First-principles data

a-InGaZnO4 (cooling rate 270 K/ps), O atom (bonded to 1 In, 1 Ga and 2 Zn; 3.30 Å from the defect) at interstitial H (charge -1; as H on metal; nearest metals Ga at 1.7 Å, Zn at 1.8 Å, Zn at 2.6 Å, In at 3.0 Å and Ga at 3.1 Å) by HSE06 on r²SCAN geometries (remark: such values missed their lab check; a learned potential made the glass; usually not the lowest form at this charge) → NQCC C_Q for ¹⁷O -1.99 MHz